DFT results

gaseous RhMeF, name: fluoro(methyl)rhodium
functional: ωB97M-V//ωB97X-D3(BJ)
Rh 4d character of the added electron's orbital in the geometry-optimised anion: 41 %
Rh 5s character of the added electron's orbital in the geometry-optimised anion: 39 %
C 2p character of the added electron's orbital in the geometry-optimised anion: 17 %
r_rms of the extra electron's orbital in the relaxed anion: 1.7 Å

gaseous RhCp(cod), name: (1,5-cyclooctadiene)(cyclopentadienyl)rhodium
functional: ωB97M-V//ωB97X-D3(BJ)
remark: the ion is at best metastable
Rh 4d character of the added electron's orbital in the geometry-optimised anion: 51 %
C 2p character of the added electron's orbital in the geometry-optimised anion: 41 %
r_rms of the extra electron's orbital in the relaxed anion: 2.1 Å

gaseous RhOBr, name: bromooxorhodium
functional: ωB97M-V//ωB97X-D3(BJ)
Rh 4d character of the added electron's orbital in the geometry-optimised anion: 46 %
Rh 5s character of the added electron's orbital in the geometry-optimised anion: 32 %
O 2p character of the added electron's orbital in the geometry-optimised anion: 19 %
r_rms of the extra electron's orbital in the relaxed anion: 1.5 Å

gaseous RhMe2, name: dimethylrhodium
functional: ωB97M-V//ωB97X-D3(BJ)
Rh 4d character of the added electron's orbital in the geometry-optimised anion: 62 %
Rh 5s character of the added electron's orbital in the geometry-optimised anion: 29 %
C 2p character of the added electron's orbital in the geometry-optimised anion: 7 %
r_rms of the extra electron's orbital in the relaxed anion: 1.6 Å

gaseous RhCp(C2H4), name: (cyclopentadienyl)(ethylene)rhodium
functional: ωB97M-V//ωB97X-D3(BJ)
Rh 4d character of the added electron's orbital in the geometry-optimised anion: 57 %
C 2p character of the added electron's orbital in the geometry-optimised anion: 33 %
Rh 5s character of the added electron's orbital in the geometry-optimised anion: 5 %
r_rms of the extra electron's orbital in the relaxed anion: 1.8 Å